Crystal  Symmetry  System  Theory  Remark  Result
cubic HgSnBi2  #225  (110) face, 10.8 Å slab  WC  doubtful  density of states within about 0.2 eV of the Fermi level 0.527 states/eV per atom
monoclinic Au4Cu3In  #12  neutral antisite Cu on the In sublattice, 32-atom simulation cell, with respect to the elemental phases  PBEsol  doubtful: it relaxed to a cell whose proportions differ from the given one's by over 8%  defect formation energy 0.5 eV
orthorhombic Zr3Ni4Si4  #71  neutral Si self-interstitial, 33-atom simulation cell, with respect to the elemental phases  HSE06  doubtful: it includes the strain energy of another functional's geometry  defect formation energy 2.0 eV
orthorhombic NbRhP  #62  neutral antisite Nb on the Rh sublattice, 24-atom supercell  r²SCAN  -  mean outward shift of the defect site's first shell of neighbours 0.085 Å; largest shift of a host atom 0.143 Å
monoclinic Si2C3  #8  neutral C vacancy (site 2 of 6), 50-atom supercell  HSE12  doubtful  calculated widest gap near the Fermi level 0.754 eV
spinel TiS2  -  Hf dopant on a Ti site, on 1 of 16 sublattice sites  r2SCAN+D3(BJ)-ATM+SOC  -  substitution energy -0.8 eV
tetragonal Ag3Ga2AlSe6  #82  Cd dopant on a Ga site (site 2 of 3), on 1 of 4 sublattice sites  HSE06  doubtful: it includes the strain energy of another functional's geometry  substitution energy 1.4 eV
orthorhombic Ni3Sn  #59  (001) face, 13.5 Å slab  PBEsol  -  surface energy 1.6 J/m²
Au3Ag2Sn2  C2/m  -  HSE06  -  density of states within about 0.2 eV of the Fermi level 0.296 states/eV per atom
tetragonal SrNiSn2Ge  #107  neutral Ge vacancy, 25-atom simulation cell, with respect to the elemental phases  r²SCAN  -  defect formation energy 1.2 eV
orthorhombic MnAl3  #69  -  r²SCAN  -  bulk modulus 121 GPa
monoclinic Au3Sn2Bi2  #12  -  r2SCAN+SOC  doubtful: it includes the strain energy of another functional's geometry  energy of formation -0.1 eV per atom
tetragonal PtPd4  #87  (110) face, 8.7 Å slab  HSE06  doubtful: it includes the strain energy of another functional's geometry  surface energy 1.6 J/m²
trigonal TaMoS2Se2  #156  Sb dopant on a Se site (site 1 of 4), on 1 of 12 sublattice sites  r²SCAN  doubtful: it includes the strain energy of another functional's geometry  substitution energy 2.0 eV
monoclinic Mn6Fe6Co2Ni  #8  -  MACE-MPA-0 (machine-learned potential)  -  bulk modulus 131 GPa
monoclinic Pt7Ag5  #8  Fe dopant on a Pt site (site 5 of 7), on 1 of 21 sublattice sites  PBEsol  doubtful  net spin moment of the cell 4.638 μB